{"formula": "wurtzite gallium nitride", "sg": "No. 186", "case": "H interstitial defect adjacent to a F interstitial defect, charge +1, spin 1/2, about C1 symmetry, nucleus: Ga with 4 N at 1.92 to 1.95 Å, 4.38 Å from the atom with the most spin", "xc": "DD-PBE0 on HSE06 geometries", "remark": "a lower, rearranged state exists; the isotropic part lacks core polarization", "⁶⁹Ga isotropic hyperfine coupling [MHz]": 7.31, "b(⁶⁹Ga) (axial hf term, A∥ = a + 2b) [MHz]": 2.40}